DFT results

According to r2SCAN+rVV10, monoclinic C6H10N8O12Sr [C2/c] has an E_form of -0.6 eV atom⁻¹.

At the r²SCAN level, ZrRh5Si [P4/mmm] shows an E_form of -0.7 eV atom⁻¹.

According to r2SCAN+rVV10, orthorhombic Ca4AlN [Cmcm] has an E_form of -0.6 eV atom⁻¹.

According to r²SCAN, tetragonal LaAg2Zn2 [I4/mmm] has an E_form of -0.3 eV atom⁻¹.

At the r2SCAN+U level, cubic Ra2ScNpO6 [Fm-3m] shows an E_form of -3.4 eV atom⁻¹.

According to r²SCAN, NdGeSi [Imma] has an E_form of -0.6 eV atom⁻¹.

At the r2SCAN+rVV10 level, orthorhombic Cs2HgZrSe4 [Fddd] shows an E_form of -1.3 eV atom⁻¹.

At the r2SCAN+U level, orthorhombic NiMn3Cl8 [C222] shows an E_form of -1.5 eV atom⁻¹.